| crystal | symmetry | system | functional | result |
|---|---|---|---|---|
| SiI3 | R-3 | - | r2SCAN+D3(BJ) | elastic constant C13 2.36 GPa; elastic constant C33 16.23 GPa; elastic constant C44 3.26 GPa; Poisson's ratio (Hill average) 0.228 |
| MgLi2SiS4 | I-4 | - | HSE12s | calculated band gap 4.54 eV |
| Ni4Sc8CdLi3 | I4/mmm | - | r2SCAN | density of states within about 0.4 eV of the Fermi level 0.735 states/eV per atom |
| Ag6Au2Mn | P-1 | under uniaxial strain of +2% in the [100] direction | WC | density of states within about 0.2 eV of the Fermi level 0.345 states/eV per atom; spin polarisation near the Fermi level -20.01 %; largest spin moment on one atom 4.033 μB |